Simulation summary

* Hf diffusion in bulk Ru: RPBE (remark: the same calculation in r2SCAN missed its lab check) activation energy of diffusion, E_a, with any defect formation energy included 4.51 eV
* a-GaZnO (Ga:Zn = 1:5), O atom (bonded to 4 Zn; 2.90 Å from the defect) at an O vacancy holding two H (charge 0; as two H on metals; the missing O was bonded to 1 Ga and 3 Zn; nearest metals Ga at 1.8 Å, Zn at 2.0 Å, Zn at 2.7 Å, Zn at 2.8 Å and Zn at 3.1 Å): r2SCAN (remark: such values missed their lab check; a learned potential made the glass) ¹⁷O C_Q 2.89 MHz, EFG tensor asymmetry 0.78
* Ga7AlAs8 [F-43m], interstitial K, an ordered alloy, with the pure elements as reservoirs: rev-vdW-DF2 with HSE06 band edges (remark: a lower state may be missing; not checked against measurements) formation energy for E_F in the middle of the band gap 2.26 eV, thermodynamically stable charge state at E_F = E_VBM + E_g/2 1 e
* 4H-SiC [P63mc, #186], carbon on the silicon site complexed with a magnesium atom occupying a silicon lattice site, both defects at cubic (k) sites of the Si sublattice, net magnetic moment 1 μB when the charge is -1 and 0 μB when it is -2: r2SCAN (remark: such energies were too low in their lab check) vertical photoluminescence energy for electron capture at charge -1 1.01 eV, vertical electron photoionization energy of the defect in charge state -2 1.74 eV, vertical optical emission energy, defect to valence band, charge -2 before capture 0.87 eV, Franck-Condon photoionization energy for hole release from charge -1 1.60 eV
* α-cristobalite SiO2(101) with 4.9 single silanols per nm², C atom (in C6H17HfN2O; bonded to 3 H and N; 3.1 Å above the adsorbate-free surface's top heavy atom) of the adsorbed product of the step O-Hf(NEtMe)3* + H2O → O-Hf(NEtMe)2(OH)* + HNEtMe (earlier: Hf(NEtMe)4 binds at O-H and loses NEtMe as HNEtMe), coverage 0.61 per nm²: r²SCAN ΔSCF on r²SCAN+rVV10 geometries (remark: not checked against measurements; the product may have lower forms) carbon 1s core-electron binding-energy shift relative to C bonded to 3 H and N in gaseous Hf(NEtMe)4, averaged over 4 such atoms 0.28 eV, initial-state term of the C 1s BE shift, ref. C bonded to 3 H and N in gaseous Hf(NEtMe)4 (average of 4 such atoms) 0.62 eV, final-state relaxation contribution to the C 1s BE shift with respect to C bonded to 3 H and N in the gas-phase tetrakis(ethylmethylamido)hafnium molecule, averaged over 4 such atoms -0.34 eV
* Zn-doped InAlP2 (P-4m2, 3.12% of In sites substituted, 3.4×10²⁰ cm⁻³), ordered alloy supercell, periodic charge-neutral doping, pristine r2SCAN lattice constants: r2SCAN (remark: not checked against measurements) Δ(E_V − E_F) due to SOC for the undoped host with rigid bands at the same hole concentration p 0.024 eV
* AlSb (F-43m) with Mg replacing 1.56% of the Al atoms (2.7×10²⁰ cm⁻³), ordered neutral dopants, r2SCAN+rVV10 lattice parameters of the pristine host, spin-orbit coupling neglected: LAK on r²SCAN geometries (remark: not checked against measurements) free holes per dopant 1
* a shorted capacitor of polar (Pca21) Hf0.5Zr0.5O2 (001) between RuAl(110) electrodes, 8 cation planes thick, ordered alloy, CsCl-type RuAl strained to fit the film, abrupt single-domain model, polarization counted from cubic fluorite, with 1/2 O added and 1/2 H added for each outermost cation at its top interface, at the top electrode: TASK on r²SCAN+rVV10 geometries (remark: the same calculation in r2SCAN+rVV10 missed its lab check; includes any change in the interface's bonding) ferroelectric modulation of the electron barrier height (polarisation away from minus towards the electrode) -0.18 eV
* reaction H2* + Cl* → HCl* + H* on Al-terminated D023-ZrAl3(110): harmonic transition-state theory on r²SCAN+rVV10//rev-vdW-DF2 (remark: the same calculation in rev-vdW-DF2 missed its lab check on barriers; DFT didn't follow the whole path) 200 °C forward rate constant per site at unit coverages, log10(k/s⁻¹) -6.0, 300 °C forward rate constant per site at unit coverages, log10(k/s⁻¹) -3.3, 400 °C forward rate constant per site at unit coverages, log10(k/s⁻¹) -1.4, log10 k_b (s⁻¹ per site, unit coverages) at 300 °C 10.3
* Si(100)-(2×1), with one NH2 and one H on each dimer, and every NH2 on the same side of the row, band of the rock of NH2 bonded to Hf and Si (mixed with the twist of NH2 bonded to Hf and Si; one mode per cell) at the reacting site after the step N-H* + Hf(NEtMe)4 → N-Hf(NEtMe)3* + HNEtMe, 1.2 nm² cell: r²SCAN+rVV10 (remark: the product may have lower forms) harm. freq. 499 cm⁻¹, harmonic frequency with H replaced by D 411 cm⁻¹
* alpha-GaN, calcium atom occupying a gallium lattice site complexed with a phosphorus atom occupying a nitrogen lattice site, total magnetic moment 0 μB for q = +1 and 1 μB for q = 0, metastable configuration at q = +1: r²SCAN + one-dimensional multiphonon theory with HSE06 coupling (remark: it has rearranged away from the named sites; one vibration describes it poorly; from an extrapolated curve; other routes probably dominate; such values missed their lab check badly, and real capture can be far faster) direct multiphonon-emission cross section for conduction-band electron capture at 300 K, q = +1 2.8e-16 cm²
* short-circuited capacitor of tetragonal P42/nmc HfO2(100) with Ta-terminated TaN(111) electrodes, 8 cation planes thick, clamped to the polar phase's lattice, pseudocubic indices, fourfold axis in the plane along the polar phase's long axis, rock-salt TaN strained to fit the film, abrupt single-domain model, at the narrower of its two interfaces: r²SCAN+rVV10 (remark: not checked against measurements; an electrode reconstructed; the film reconstructed here) areal density of O(film)–Ta(electrode) contacts 22.9 per nm², shortest O(film)–Ta(electrode) distance 2.07 angstrom, average O(film)–Ta(electrode) contact distance 2.20 angstrom, areal density of Hf(film)–Ta(electrode) contacts 28.0 per nm², shortest Hf(film)–Ta(electrode) distance 2.88 angstrom, average Hf(film)–Ta(electrode) contact distance 3.37 angstrom